- MgCuO2 (space group No. 67), uniaxially strained by +3% along [010]: GGA-PBEsol lowest optical phonon at the zone centre (negative if imaginary) 34.98 cm⁻¹
- Cd2SrBr6 (space group No. 189): GGA-PBEsol lowest optical phonon at the zone centre (negative if imaginary) -88.30 cm⁻¹
- Co2HfSi2 (space group I4/mmm), +3.6% shear strain between [100] and [001]: GGA-PBEsol lowest optical phonon at the zone centre (negative if imaginary) 132.5 cm⁻¹
- In4PAsSb2 (space group No. 115): WC lowest optical phonon at the zone centre (negative if imaginary) 36.22 cm⁻¹
- Ta3W2Ti (space group No. 156): GGA-PBEsol lowest optical phonon at the zone centre (negative if imaginary) 113.8 cm⁻¹, resistivity from phonons at 300 K (in the basal plane) 21.40 μΩ cm, resistivity from phonons at 300 K (along c) 21.34 μΩ cm, electron-phonon coupling constant λ 0.585, electrons' mean free path at 300 K 4.000 nm
- Ba2TlO3Br (space group No. 129): GGA-PBEsol lowest optical phonon at the zone centre (negative if imaginary) -60.80 cm⁻¹
- AgAlTe2 (space group No. 122): PET-MAD-S 1.6 (machine-learned potential) lowest optical phonon at the zone centre (negative if imaginary) 35.90 cm⁻¹
- Ba4Cu (space group No. 221), using the Ba4Pt cell parameters: r²SCAN lowest optical phonon at the zone centre (negative if imaginary) 34.09 cm⁻¹
- W2Nb (space group Cmcm), +2.4% biaxial strain in the (100) plane: PET-OMAD-S (machine-learned potential) lowest optical phonon at the zone centre (negative if imaginary) 117.7 cm⁻¹
- SnGeSi6 (space group Pmm2), at 2 GPa: PET-OMAD-S (machine-learned potential) lowest optical phonon at the zone centre (negative if imaginary) 58.89 cm⁻¹
- Li3AgCl4 (space group No. 160), ε_biax = -1% in the (0001) plane: GGA-PBEsol lowest optical phonon at the zone centre (negative if imaginary) 22.63 cm⁻¹, mean electronic relative permittivity 2.890, long-wavelength refractive index (mean over directions) 1.700, birefringence (extraordinary less ordinary index) -0.006
- La3In2 (space group No. 139): r²SCAN (remark: doubtful: it relaxed to a cell whose proportions differ from the given one's by over 8%) lowest optical phonon at the zone centre (negative if imaginary) 32.62 cm⁻¹